1. V6PdSb (space group Pm-3): r²SCAN bulk modulus B 134 GPa